Crystal	Symmetry	observed	Functional	Remark	Energy of formation [eV/atom]
FeB-type HfSi	-	formation enthalpy = -142 kJ/mol (298 K)	WC	doubtful: it includes the strain energy of another functional's geometry	-0.87
L21 LaCu2In	-	-	PBE+D4	doubtful: it includes the strain energy of another functional's geometry	-0.25
TaWSi4	Cmmm	-	MACE-MPA-0 (machine-learned potential)	-	-0.37
W2S3O3	Fmmm	-	revTPSS	doubtful: it includes the strain energy of another functional's geometry	-0.86